Calculated properties

NbI2Br2 (Immm), temperature: 900, carriers: holes, doping: 19 by r2SCAN -> hole drift mobility along the second-best axis at T = 900 K from AMSET 0.0 cm² V⁻¹ s⁻¹, ratio of POP to total scattering rate for holes in the pristine crystal at T = 900 K 92 %, Fröhlich scattering rate for holes in the pristine material at 900 K 562.1 per ps, AMSET-calculated mobility at 900 K for a hole concentration of 10¹⁹ cm⁻³ 0.0 cm² V⁻¹ s⁻¹, electrical conductivity σ computed with AMSET for 10¹⁹ cm⁻³ hole doping at 900 K 1 S/cm, AMSET best-axis power factor S²σ at optimal hole doping at 900 K 5.2 μW/(cm K²)